Simulation summary

Compound	Case	Functional	Remark	Transition level above valence band of amorphous Al2O3 (+1/0) [eV]
interstitial H near the interface of amorphous Al2O3 on amorphous SiO2	4.3 Å into the amorphous SiO2 from interface 2, bonded to 1 O at charge +1, bonded to 1 Si at charge -1	TASK	one site in one model; a metastable level in HSE06; its rebonding leaves an atom further out short of a bond; the H stays a proton, with its electrons on the stack's own atoms; its depth differs with its charge; the same calculation in HSE06 missed its lab check	3.71